Crystal, Space group, Functional, Remark, Result
In₃Al₂P₅ (indium aluminum phosphide), No. 8, r²SCAN+D4, -, directional harmonic mean hole mass ⟨1/m_h*⟩⁻¹ 0.291 m_e
Al₄AsInP₄, No. 44, DFT (r2SCAN), -, directional harmonic mean hole mass ⟨1/m_h*⟩⁻¹ 0.430 m_e
Cd₂Mg₂S₃Se, No. 8, DFT (LDA), doubtful, directional harmonic mean hole mass ⟨1/m_h*⟩⁻¹ 0.462 m_e
Sr3V2O8, R-3m, hybrid DFT (HSE06), doubtful, directional harmonic mean hole mass ⟨1/m_h*⟩⁻¹ 2.068 m_e
Ga4TeSe2S, Pm, HSE06+D3(BJ), -, directional harmonic mean hole mass ⟨1/m_h*⟩⁻¹ 0.348 m_e
CdHgZn₂Te₄ (cadmium mercury zinc telluride), No. 8, PBEsol+D3(BJ), -, directional harmonic mean hole mass ⟨1/m_h*⟩⁻¹ 0.144 m_e
Mo₂N₄Na₈OS₃, No. 1, DFT (PBEsol), doubtful, directional harmonic mean hole mass ⟨1/m_h*⟩⁻¹ 4.729 m_e
AlAs₄BiGa₂In₂, No. 20, AK13, -, directional harmonic mean hole mass ⟨1/m_h*⟩⁻¹ 0.097 m_e
Cu4SiGeSe6, Cm, DFT (r2SCAN), doubtful, directional harmonic mean hole mass ⟨1/m_h*⟩⁻¹ 0.558 m_e
AgCuF₆ (silver copper fluoride), No. 148, hybrid DFT (HSE06), -, directional harmonic mean hole mass ⟨1/m_h*⟩⁻¹ 0.921 m_e; maximum spin magnetic moment on a single atom 1.237 μB
double perovskite La₂NiO₆Pt, -, DFT (r2SCAN), -, directional harmonic mean hole mass ⟨1/m_h*⟩⁻¹ 2.467 m_e; maximum spin magnetic moment on a single atom 1.619 μB
AgBi₃Br₂O₄, No. 38, DFT (r2SCAN), doubtful, directional harmonic mean hole mass ⟨1/m_h*⟩⁻¹ 4.178 m_e
Rb₂InBiI₆ (rubidium indium bismuth iodide), No. 146, DFT (PBEsol), -, directional harmonic mean hole mass ⟨1/m_h*⟩⁻¹ 0.110 m_e; VRH shear modulus G 4.32 GPa; Hill-averaged Young's modulus 11.68 GPa; elastic constant C11 20.80 GPa; elastic constant C12 12.34 GPa; elastic constant C13 11.22 GPa
AsB₈P₆Sb, No. 38, DFT (PBEsol), doubtful: it relaxed to a cell whose proportions differ from the given one's by over 8%, directional harmonic mean hole mass ⟨1/m_h*⟩⁻¹ 0.277 m_e; mixing energy relative to B₄P₃As and B₄P₃Sb in the I4̄2m structure 7.188 meV per atom
KNa₂YCl₆ (potassium sodium yttrium chloride), No. 148, TM, doubtful, directional harmonic mean hole mass ⟨1/m_h*⟩⁻¹ 5.867 m_e
SrVSbO6, Cm, vdW-DF2, -, directional harmonic mean hole mass ⟨1/m_h*⟩⁻¹ 3.447 m_e
BeCd₂Mg₃S₃Te₃, No. 8, DFT (PBEsol), -, directional harmonic mean hole mass ⟨1/m_h*⟩⁻¹ 0.653 m_e; median photon energy hν for optical transitions 5.136 eV; mixing energy relative to Cd₅BeS₃Te₃ and Mg₅BeS₃Te₃ in the Cm structure 28.93 meV per atom
Ba2Cu2O3, C2/m, DFT (PBEsol), doubtful, directional harmonic mean hole mass ⟨1/m_h*⟩⁻¹ 3.713 m_e
Ac₄Cu₄O₄SSe₃, No. 107, DFT (PBEsol), -, directional harmonic mean hole mass ⟨1/m_h*⟩⁻¹ 0.533 m_e; mixing energy relative to AcCuOS and AcCuOSe in the P4/nmm structure -1.076 meV per atom
Ge₂O₃, No. 148, DFT (PBEsol), -, directional harmonic mean hole mass ⟨1/m_h*⟩⁻¹ 0.708 m_e
GeHfO₄, No. 141, DFT (LDA), -, directional harmonic mean hole mass ⟨1/m_h*⟩⁻¹ 2.270 m_e
LaSbO4, I41/a, DFT (r2SCAN), doubtful, directional harmonic mean hole mass ⟨1/m_h*⟩⁻¹ 4.016 m_e
Ag₂BaSe₂SiTe₂, No. 5, r²SCAN+rVV10+SOC, -, directional harmonic mean hole mass ⟨1/m_h*⟩⁻¹ 0.383 m_e
CsBeBr₃ (cesium beryllium bromide), No. 36, DFT (r2SCAN), -, directional harmonic mean hole mass ⟨1/m_h*⟩⁻¹ 1.724 m_e
In₂Lu₃N₁₀Sc₄Y, No. 5, DFT (r2SCAN), -, directional harmonic mean hole mass ⟨1/m_h*⟩⁻¹ 0.459 m_e; mixing energy relative to Y₂Sc₂InN₅ and Lu₂Sc₂InN₅ in the C2 structure -2.136 meV per atom
MgCu2SiSe3Te, Cm, DFT (r2SCAN), -, directional harmonic mean hole mass ⟨1/m_h*⟩⁻¹ 0.415 m_e
CsK3Te2Cl8I4, P-4m2, DFT (PBEsol), -, directional harmonic mean hole mass ⟨1/m_h*⟩⁻¹ 0.941 m_e; highest zone-center phonon frequency of the computed cell 270.4 1/cm; median photon energy hν for optical transitions 4.488 eV
GeS₄Se₄SiSn₂, No. 1, rev-vdW-DF2, doubtful: the gap is so narrow that the bands may be inverted, directional harmonic mean hole mass ⟨1/m_h*⟩⁻¹ 0.558 m_e
CsRbBi₂O₅ (cesium rubidium bismuth oxide), No. 1, DFT (PBEsol), doubtful, directional harmonic mean hole mass ⟨1/m_h*⟩⁻¹ 1.334 m_e
InGa2Al2N5, I4mm, DFT (r2SCAN), -, directional harmonic mean hole mass ⟨1/m_h*⟩⁻¹ 0.502 m_e
BiLuO₈SbY, No. 5, DFT (PBEsol), -, directional harmonic mean hole mass ⟨1/m_h*⟩⁻¹ 3.176 m_e; VRH shear modulus G 66.45 GPa; Hill-averaged Young's modulus 173.4 GPa; highest zone-center phonon frequency of the computed cell 673.7 1/cm; mixing energy relative to YLuBi₂O₈ and YLuSb₂O₈ in the C2 structure 6.421 meV per atom; isotropic Poisson ratio (VRH) 0.304
O₄SbV, No. 88, TM, -, directional harmonic mean hole mass ⟨1/m_h*⟩⁻¹ 0.811 m_e